First-principles data

w-Al0.67Sc0.33N:(Zn,O) with Zn substituting 8.33% of cations and O substituting 8.33% of anions, zero pressure, one Al28Sc16Zn4N44O4 SQS, single-domain state by HSE06 hybrid DFT (remark: not checked against measurements) => elastic constant C11 301 GPa, elastic constant C12 153 GPa, elastic constant C13 128 GPa, elastic constant C33 181 GPa, elastic constant C44 102 GPa
AlN(10-10), with one NH2 on each top Al and one H on each top N, reaction N-AlMe2* + H → N-AlMe* + CH4 (ligand's removal by a hydrogen atom; following N-H* + AlMe3 → N-AlMe2* + CH4; the grafted Al is bonded to one N and one NH2 of the surface), 0.93 nm² cell by transition-state theory on rev-vdW-DF2//r²SCAN+rVV10 (remark: not checked against measurements) => log10 of the rate constant of crossing the barrier in s⁻¹ (from the adsorbed state, 300 °C) 6.4, log10 of the rate constant of crossing the barrier in s⁻¹ (from the adsorbed state, 400 °C) 7.4
methylated amorphous SiO2 (a model of SiOCH), with 2.8 Si-CH3 and 1.4 OH per nm², reaction O-H* + Ru(EtCp)2 → O-Ru(EtCp)* + EtCpH (Ru(EtCp)2 = bis(ethylcyclopentadienyl)ruthenium) at a full inhibitor layer of acetic acid (bound by AcOH + OH* → C2H3O2* + H2O; 0.7 per nm²), 1.45 nm² cell by r²SCAN+rVV10 (remark: one patch of a glass that a learned potential made; the slab may have a lower form) => reacting H-C distance at the transition state 1.36 Å, reacting Ru-O distance at the transition state 2.15 Å, reacting O-H distance at the transition state 1.24 Å, reacting Ru-C distance at the transition state (shortest of 5) 2.17 Å, reacting Ru-C distance at the transition state (longest of 5) 3.07 Å
the reaction CH2C* → CHC* + H* on Mo(110) by RPBE//rev-vdW-DF2 (remark: not checked against measurements) => reaction energy (each species adsorbed separately) -0.88 eV
isolated neutral Ti–Fe atom pair, lowest state found, E(AB) − E(A) − E(B) by scalar-relativistic MP2 (remark: not checked against measurements) => interaction energy (0.6 Å apart) 527.8 eV, interaction energy (0.7 Å apart) 275.3 eV, interaction energy (0.8 Å apart) 149.4 eV, interaction energy (0.9 Å apart) 82.22 eV
amorphous WO3 with 4.1 × 10¹⁴ OH/cm² (model of W native oxide), reaction O-H* + Hf(OiPr)4 → O-Hf(OiPr)3* + iPrOH (Hf(OiPr)4 = tetraisopropoxohafnium), slab cell with a surface area of 1.46 nm² by r²SCAN+rVV10 (remark: not checked against measurements; one patch of a glass that a learned potential made; other bonds change too) => reaction energy (from the separated reactants to the adsorbed products) -2.91 eV, reaction energy (from the separated reactants to the separated products) -1.61 eV, desorption energy of the gaseous product 1.29 eV
aqueous cleavage of the Ga-O bond of Ga(OH)2(H2O)-OSn(OH)3 (a cluster model of an oxide of In, Ga, Zn or Sn, such as IGZO or ITO) by water, 3 extra explicit H2O, pure water, hydrolysis reaction by r²SCAN-D4/SMD//B3LYP-D4 (remark: this method missed its lab check; the change with temperature is unreliable; the metal has fewer neighbors than in many solids, so may react far more easily than its film; the metal may hold too few waters; ωB97M-V's barriers on metals are below measured ones; forms with a further bridge, which can be much lower, were left out) => log10 of the Eyring rate per bond in s⁻¹ (80 °C, in pure water) 8.9, log10 of the Eyring rate per bond in s⁻¹ (160 °C, in pure water) 9.7
Cr(CO)6 adsorbed on OH-terminated amorphous HfO2 (6.7 OH nm⁻²), undissociated, 0.84 molecules/nm² by r²SCAN+rVV10 (remark: not checked against measurements; one small patch, and a learned potential made the glass) => adsorption energy (negative if bound) -0.74 eV
amorphous In-Ga-Zn oxide (In:Ga:Zn = 3:1:1), O atom (neighbours In at 2.12 Å (which has 6 O), In at 2.14 Å (6 O), In at 2.18 Å (5 O), In at 2.28 Å (4 O); 3.66 Å from the defect) at an O vacancy (charge 0; the missing O was bonded to 3 In; nearest metals In at 1.7 Å, In at 2.0 Å, In at 2.6 Å, Zn at 3.3 Å and In at 3.6 Å) by r²SCAN with half a core hole (remark: such values missed their lab check; a learned potential made the glass) => shift of the onset of the O K-edge absorption (relative to the same atom without the defect) -0.17 eV, shift of the centroid of the O K-edge absorption (relative to the same atom without the defect) -0.02 eV
In-Ga-Zn oxide (amorphous, 1:3:6 metal atomic ratio), H atom (neighbours Ga at 1.56 Å (which has 3 O), Zn at 2.20 Å (4 O); nearest O at 2.50 and 2.63 Å) at an O vacancy holding one H (charge -1; as H on metal; the missing O was bonded to 2 Ga and 2 Zn; nearest metals Ga at 1.8 Å, Ga at 2.2 Å, Zn at 2.4 Å, Zn at 2.6 Å and Zn at 2.9 Å) by LAK on r²SCAN geometries (remark: such values missed their lab check, which had only other elements; a learned potential made the glass; metals trap two of the electrons, and in HSE06 such forms are almost never as stable as charge +1) => quadrupole coupling C_Q of ²H 0.078 MHz, field-gradient asymmetry η 0.14
AlH3 adsorbed on Cu(111) by RPBE//rev-vdW-DF2 (remark: the same calculation in rev-vdW-DF2 missed its lab check on binding energies; some starts fell apart, so it may be short-lived) => harmonic free energy of adsorption at 10 Pa (200 °C) -0.01 eV, harmonic free energy of adsorption at 10 Pa (300 °C) 0.23 eV, harmonic free energy of adsorption at 10 Pa (400 °C) 0.46 eV
Al2O3 on Al0.25Ga0.75N(0001), O atom (bonded to 3 Al at 1.85 to 1.90 Å; 2.4 Å from the defect's centre; 1.3 Å into the amorphous Al2O3 from the interface at the N face (000-1) of Al0.25Ga0.75N) at an O vacancy (charge +1; spin moment 1 μB; 3.2 Å into the amorphous Al2O3 from the interface at the N face (000-1) of Al0.25Ga0.75N) in a stack by PBEsol ΔSCF on HSE06 geometries (remark: atoms' shifts narrowly missed their lab check; one small model of the interface; the glass has partly ordered) => initial-state part of the O 1s shift (relative to the mean line inside the amorphous Al2O3 without the defect) 1.18 eV, final-state (screening) part of the O 1s shift (relative to the mean line inside the amorphous Al2O3 without the defect) -0.41 eV
S/Al(111) with 14.5 S atoms nm⁻² adsorbed on the originally clean surface, A = 0.83 nm² per surface cell by r²SCAN+rVV10 (remark: a rebuilt layer, which a real surface needn't reach; this method missed its lab check on level shifts) => work function 4.06 eV, change in work function from the unmodified surface -0.13 eV
underdense amorphous InGaZnO4 of density 5.24 g/cm³, Zn atom (bonded to 3 O; to 4 O without the defect; 2.59 Å from the defect) at an O vacancy holding two H (charge +2; as one H on metal and a hydroxyl; the missing O was bonded to 2 Ga and 1 Zn; nearest metals Ga at 1.9 Å, Ga at 1.9 Å, Zn at 2.6 Å, In at 3.6 Å and Ga at 3.8 Å) by HSE06 on r²SCAN geometries (remark: such values missed their lab check; a learned potential made the glass) => quadrupole coupling C_Q of ⁶⁷Zn 53.9 MHz
gas-phase ion-pair formation e⁻ + MoCpCl2 → MoCl2⁻ + Cp⁺ + e⁻ by PBE0-D3(BJ)//ωB97X-D3(BJ) (remark: not checked against measurements) => thermochemical threshold energy at 0 K 9.61 eV
amorphous In-Ga-Zn oxide (In:Ga:Zn = 2:1:1), O atom (bonded to 2 In and 1 Ga; 2.59 Å from the defect) at an O vacancy (charge +2; the missing O was bonded to 2 In and 2 Zn; nearest metals Zn at 2.2 Å, Zn at 2.4 Å, In at 2.5 Å, In at 2.7 Å and Ga at 2.9 Å) by r2SCAN meta-GGA (remark: such values missed their lab check; a learned potential made the glass; includes a lasting rearrangement of the glass) => quadrupole coupling C_Q of ¹⁷O 4.49 MHz, field-gradient asymmetry η 0.17
Dy/Ta co-substituted anatase TiO2 with 1 Dy and 1 Ta on the Ti sublattice per 8 f.u., lowest in energy of the arrangements tried, cell shape and volume relaxed, space group P1, parent anatase cell axes with a ≤ b by PBEsol on r²SCAN+rVV10 geometries (remark: not checked against measurements) => mean Born effective charge of Ti along a 6.27 e, mean Born effective charge of Ti along b 6.19 e, mean Born effective charge of Ti along c 5.24 e, mean Born effective charge of Dy along a 3.87 e, mean Born effective charge of Dy along b 4.15 e, mean Born effective charge of Dy along c 4.30 e
amorphous silicon oxycarbide with 9% C and no H (modelled as Si42C10O64), one NO molecule by r²SCAN+rVV10 (remark: not checked against measurements; the glass is a bond-switching model; the search can miss sites where the gas takes an electron or reacts; in some cells what the saddle joins is unconfirmed, or the top is approximate, as no saddle converged, or the barrier is only a lower bound for its path) => barrier to permeation (highest point of the easiest path through the glass, relative to the free gas, median over 5 cells) 0.27 eV, barrier to permeation with zero-point energy (highest point of the easiest path through the glass, relative to the free gas, median over 5 cells) 0.32 eV, barrier to diffusion (highest point of the easiest path through the glass, relative to the lowest site, median over 5 cells) 0.65 eV, barrier to diffusion with zero-point energy (highest point of the easiest path through the glass, relative to the lowest site, median over 5 cells) 0.67 eV
gas-phase reaction Ca(OMe)2 → Ca(OMe) + OMe by PBE0-D3(BJ) => Ca-O distance to the leaving ligand in the reactant 2.023 Å, total Wiberg-Mayer bond order to the leaving ligand 0.35, relaxed force constant of the bond that breaks 236 N/m, Bader charge on the leaving ligand in the reactant -0.81 e, electronic dissociation energy to unrelaxed fragments 392 kJ/mol
NbCl5(ads) on clean Co(0001), undissociated, 1.19 molecules/nm² by rev-vdW-DF2 => shortest bond from adsorbate Nb to surface Co 2.40 Å
La3Sn5 [Cmcm], r2SCAN structure, axes b < a < c by DFT (PBEsol) => mean Fermi velocity 3.10 ×10⁵ m/s
water-solvated [Hf(C5H7O2)(OH)3(H2O)] complex, distorted octahedral, singlet, ligand bound by 2 carbonyl O; ligand, in any protonation state: acetylacetonate by B3LYP-D4/C-PCM with no outer waters => bond length from Hf to the ligand's carbonyl O 2.173 Å, shortest bond length from Hf to hydroxide 2.015 Å, longest bond length from Hf to hydroxide 2.021 Å, bond length from Hf to water 2.355 Å
wurtzite Al0.75Sc0.25N with Ca on 2.08% of the cation sites and Zr on 2.08% of the cation sites, stress-free, one quasi-random Al34Sc12ZrCaN48 cell, uniform polarization reversal through the layered hexagonal structure by DFT-LDA (remark: the same calculation in r2SCAN+rVV10 missed its lab check; real films switch at far lower fields) => intrinsic coercive field from the path's steepest slope (forward) 12.5 MV/cm, intrinsic coercive field from the path's steepest slope (backward) 11.5 MV/cm
hydrogen loss from adsorbed CH2CHCHCCH2 (CH2CHCHCCH2* → CH2CCHCCH2* + H*) on the Ni/Si-terminated NiSi(010) slab with bulk axes b < a < c by harmonic transition-state theory on RPBE//rev-vdW-DF2 (remark: only an estimate, as no saddle converged) => log10 of the forward rate constant in s⁻¹ (200 °C) 3.1, log10 of the forward rate constant in s⁻¹ (300 °C) 4.8, log10 of the forward rate constant in s⁻¹ (400 °C) 6.0, log10 of the backward rate constant in s⁻¹ (300 °C, per site at unit coverages) 4.8, log10 of the reaction probability per collision from the gas (300 °C) 0.0
180° domain boundary on (10-10) in wurtzite Ga0.917B0.083N, IDB* zigzag inversion boundary, a single random decoration of 216 lattice sites by r²SCAN+rVV10 => lattice constant a (of a single domain) 3.124 Å, lattice constant c (of a single domain) 5.096 Å
polar orthorhombic (Pca21) ZrO2 with Bi on 12.5% of the cation sites and compensating vacancies on 3.12% of the O sites, σ = 0, single SQS configuration, Zr28Bi4O62 by r2SCAN meta-GGA (remark: not checked against measurements; uncertain, as one strain is very soft) => Hill bulk modulus 161 GPa, Hill shear modulus 76 GPa
BH3 adsorbed on bare RuAl(110), coverage 1.00 per nm², intact by rev-vdW-DF2 (remark: the same calculation in r2SCAN+rVV10 missed its lab check; partly dissociated, with a bond stretched by over 18%; counts from the monomer, though the vapour can be largely dimers) => adsorption energy (negative if bound) -2.66 eV
non-crystalline Ga-Zn oxide of metal composition Ga:Zn = 1:1, O atom (bonded to 1 Ga and 3 Zn at 1.89 to 2.08 Å), defect-free quenched configuration #1 by LAK on r²SCAN geometries (remark: such values missed their lab check; a learned potential made the glass; the sign means little, as η is near 1) => quadrupole coupling C_Q of ¹⁷O -2.96 MHz
amorphous Al2O3 with 7.2 OH per nm², reaction O-H* + Si2H6 → O-SiH2(SiH3)* + H2, 1.11 nm² cell by r²SCAN+rVV10 (remark: this method missed its lab check on barriers; one patch of a glass that a learned potential made; the slab has a lower form) => transition-state energy (relative to the separated reactants) 0.39 eV
non-crystalline In-Ga oxide of metal composition In:Ga = 1:2, Ga atom (neighbours O at 1.78, 1.84 and 1.85 Å; nearest metal In at 2.88 Å; 4.68 Å from the defect) with the most spin in its sphere at an O vacancy holding one H (charge 0; as H on metal; the missing O was bonded to 1 In and 2 Ga; nearest metals Ga at 1.6 Å, Ga at 1.7 Å, In at 2.9 Å, Ga at 3.1 Å and Ga at 3.2 Å) by LAK on r²SCAN geometries (remark: a learned potential made the glass; this form is never the stable one in HSE06) => net s spin on the atom (in its PAW sphere) 0.086 electrons, net p spin on the atom (in its PAW sphere) 0.120 electrons, net d spin on the atom (in its PAW sphere) 0.010 electrons
model native oxide of Mo: a-MoO3, 4.1 OH nm⁻², reaction O-H* + HfCl4 → O-HfCl3* + HCl at a full inhibitor layer of butylphosphonic acid (bound by BuPO3H2 + OH* → PC4H10O3* + H2O; 3.4 per nm²), less one molecule per cell,, 1.46 nm² slab cell, gas phase at 10 Pa by transition-state theory on rev-vdW-DF2//r²SCAN+rVV10 (remark: not checked against measurements; from a constrained structure, not a true saddle; one patch of a glass that a learned potential made; the reference layer relaxed to a lower form; with estimated vibrations) => Arrhenius activation energy of the reaction from the adsorbed state (250 °C) 0.46 eV, log10 of the rate constant of the reaction from the adsorbed state in s⁻¹ (250 °C) 8.7, log10 of the reaction probability per collision (250 °C) -0.1
gas-phase ion-pair dissociation e⁻ + PtBr2(CO)2 → PtBr(CO)2⁺ + Br⁻ + e⁻ by B2GP-PLYP-D3(BJ)//ωB97X-D3(BJ) (remark: not checked against measurements) => thermochemical threshold energy at 0 K 8.01 eV